Calculated properties

Compound & Symmetry & Theory & Direct absorption onset at α = 1 μm⁻¹ [eV] & Calculated energy difference ΔE (absorption onset minus band gap) [eV] & Direct absorption onset at α = 10 μm⁻¹ [eV] & 589 nm absorption coefficient due to k-conserving transitions [per μm] & Maximum theoretical PV efficiency for a 0.5-micrometer-thick absorber (direct absorption only) [%] \\
\hline
tetragonal LiCoGaF6 & P4_2nm & r²SCAN+U shifted to the HSE06 gap & 7.19 & 1.90 & 7.99 & 0.00 & 0.0 \\
orthorhombic C4H4Br4O4Pb3 & Pbcn & r²SCAN+rVV10 shifted to the HSE06 gap & 4.20 & 0.06 & 4.39 & 0.00 & 0.0 \\
Cs3AuTe2 & R-3c & r²SCAN+rVV10 shifted to the HSE06 gap & 3.32 & 0.56 & 3.61 & 0.00 & 2.3 \\
trigonal KNaPuCl6 & P-31c & r²SCAN+rVV10 shifted to the HSE06 gap & 2.98 & 0.10 & 4.10 & 0.00 & 2.2 \\
orthorhombic Rb2CuCl3 & Pnma & r²SCAN+rVV10 shifted to the HSE06 gap & 4.05 & 0.12 & 6.08 & 0.00 & 0.0 \\
Cs2Ba(SeO3)2 & R-3m & r²SCAN shifted to the HSE06 gap & 5.66 & 0.07 & 5.81 & 0.00 & 0.0 \\
T-YTaO4 & - & r²SCAN shifted to the HSE06 gap & 6.38 & 0.29 & 6.46 & 0.00 & 0.0 \\
trigonal PaVSiO6 & P312 & r²SCAN shifted to the HSE06 gap & 2.91 & 0.15 & 3.51 & 0.00 & 5.6 \\